Calculated properties

* monoclinic As$_{4}$Hf$_{3}$NiPd$_{3}$ (Pm, #6): DFT (r2SCAN) product of resistivity and electron mean free path along the least favourable axis 347 ×10⁻¹⁶ Ω m²
* monoclinic Au$_{3}$LaPd$_{9}$ (C2/m, #12): DFT (r2SCAN) volume 17.3 A^3/atom
* KCuBr2 (Cmcm): r2SCAN+rVV10 closest Cu–Br contact distance 2.42 Å, closest K–Br contact distance 3.26 Å
* cubic ErPdSb (F$\bar{4}$3m, #216): DFT (r2SCAN) volume 23.1 A^3/atom
* trigonal RuY$_{2}$Zn$_{6}$ (P$\bar{3}$m1, #164): DFT (r2SCAN) reflectance trough wavelength 740 nm, reflectivity at the dip 55 %
* monoclinic NiS$_{3}$Ta (P2$_{1}$/m, #11): r2SCAN+rVV10 product of resistivity and electron mean free path along the least favourable axis 61.1 ×10⁻¹⁶ Ω m²
* monoclinic Ca$_{2}$HfSb$_{4}$Zr (P2/m, #10): r2SCAN+rVV10 calculated bandgap 0.00 eV
* orthorhombic CaCuGe$_{3}$Sr (Fmmm, #69): DFT (r2SCAN) reflectance at 450 nm 47 %, reflectance at 550 nm 45 %, reflectance at 633 nm 43 %, reflectance at 650 nm 43 %